formula; symmetry; system; observed; method; remark; result
CoPd; No. 62; -; CoPd (phase not stated): saturation moment per atom 1.16 μB; HSEsol; -; magnetic moment per atom 1.3 μB/atom
MgCrGaO4; Imma; -; -; PBEsol; not the ground state; formation enthalpy -2.3 eV per atom
CoNi5; No. 65; -; -; WC; -; magnetic moment per atom 0.8 μB/atom
Fe2Si (diiron silicide); No. 164; AFM, alternating (11-20) planes; -; LDA; -; density of states N(E) averaged over approximately E_F ± 0.4 eV 0.964 states/eV per atom
AuPd4; I4/mmm; -; -; r2SCAN; -; "stiffness matrix element C33 203.7 GPa; stiffness matrix element C44 66.99 GPa; isotropic Poisson ratio (VRH) 0.396; polycrystalline longitudinal sound velocity 4.155 km s⁻¹; polycrystalline shear wave velocity 1.723 km s⁻¹; Debye temperature from elastic constants 233.1 K"
Pt2PdNi3; No. 156; -; -; SevenNet-l3i5 (machine-learned potential); without LO-TO splitting; highest phonon wavenumber at q = 0 (without LO–TO splitting) 268 cm⁻¹
In7AlSb8; No. 25; -; -; LDA; doubtful; density of states N(E) averaged over approximately E_F ± 0.4 eV 0.451 states/eV per atom
CuAl2PSe2; No. 119; -; -; r2SCAN; -; "density 3.994 g/cm³; average nearest-neighbor distance 2.389 Å; a-axis length 3.898 Å; length of lattice vector c 16.77 Å; average distance from the Al site to its 4 nearest neighbors 2.395 Å"